CeCl₂F₂ [#65] / r²SCAN+rVV10 / volume: 19.9 Å^3/atom
IrMg₂BiO₈ [#65] / r2SCAN / mean Bader atomic volume of bismuth: 13.2 Å³ / mean Bader atomic volume of magnesium: 4.7 Å³ / mean Bader atomic volume of iridium: 10.0 Å³ / mean Bader atomic volume of oxygen: 13.3 Å³
GaZnPtMn [#119] / r2SCAN / bulk modulus B: 144 GPa
In₂AuPt₂MgLa₃ [#38] / r2SCAN / average La Bader charge: 1.48 e / average Mg Bader charge: 1.43 e / average Pt Bader charge: -1.91 e / average Au Bader charge: -1.86 e / average In Bader charge: -0.09 e